First-principles data

Li₂MnOSe [P4/mbm, no. 127]
functional: r²SCAN
mass density: 4.20 g cm⁻³
energy relative to competing phases: -4 meV/atom
cohesive energy of the solid: 3.97 eV per atom

CsVMnAs₂ [Cccm, no. 66]
functional: r2SCAN+rVV10
mass density: 4.97 g cm⁻³
energy relative to competing phases: 31 meV/atom
cohesive energy of the solid: 3.70 eV per atom

NaMoF₄ [P2₁/c, no. 14]
functional: r2SCAN+U
mass density: 3.84 g cm⁻³
energy relative to competing phases: 5 meV/atom

MgCrNb₂O₆ [R3, no. 146]
functional: r²SCAN
mass density: 5.44 g cm⁻³
energy relative to competing phases: 188 meV/atom
cohesive energy of the solid: 6.05 eV per atom
D(EF): 0.35 per eV per atom